Calculated properties

| Formula | Symmetry | System | Theory | Result |
|---|---|---|---|---|
| NiAs-type scandium monotelluride | - | uniaxial strain ε = +3% along [11-20] | r²SCAN+SOC | density of states within about 0.2 eV of the Fermi level 0.792 states/eV per atom; energy relative to the unstrained cell 4.612 meV/atom; uniaxial stress, positive in tension 1.580 GPa |
| NbTa2Mo | Fm-3m | on the lattice of NbW2Mo | r²SCAN-L | density of states within about 0.2 eV of the Fermi level 1.053 states/eV per atom; mean Fermi velocity 6.074 10⁵ m/s |
| Sr6AlFeO2 | Fm-3m | - | DFT (LDA) | density of states within about 0.2 eV of the Fermi level 1.247 states/eV per atom; spin polarisation near the Fermi level -53.76 %; largest spin moment on one atom 2.786 μB |
| IrTi7 | Pm-3 | - | DFT (PBEsol) | density of states within about 0.2 eV of the Fermi level 1.780 states/eV per atom |
| tantalum digermanide | P6_222 | at 5 gigapascals | DFT (PBEsol) | density of states within about 0.2 eV of the Fermi level 0.367 states/eV per atom |
| Zn2Au2La | I4/mmm | uniaxial [001] strain of +1.5%, laterally clamped | HISS+SOC | density of states within about 0.2 eV of the Fermi level 0.467 states/eV per atom; energy relative to the unstrained cell 1.809 meV/atom; uniaxial stress, positive in tension 1.804 GPa |
| Ga2Ni4TiY | P-6m2 | - | DFT (r2SCAN) | density of states within about 0.2 eV of the Fermi level 0.698 states/eV per atom |
| AlZnAuSc | F-43m | - | DFT (LDA) | density of states within about 0.2 eV of the Fermi level 0.291 states/eV per atom; mean Fermi velocity 8.048 10⁵ m/s |